DFT results

crystal & symmetry & system & method & result & measured \\
\hline
stannite Cu2CdSnSe4 & I-42m, No. 121 & -2.4% isotropic strain within the (001) plane & DFT-HSE06 & calculated minimum direct band gap 0.585 eV & unstrained Cu2CdSnSe4 (stannite, I-42m): band gap 0.9 eV (298 K) \\
tetragonal Ru2Ge3 & P-4c2, No. 116 & -0.75% isotropic strain within the (001) plane & mBJ & calculated energy gap 0.4 eV & unstrained Ru2Ge3 (tetragonal (high-temperature), P-4c2): band gap 0.34 eV (high-temperature phase, from resistivity, resistivity vs temperature) \\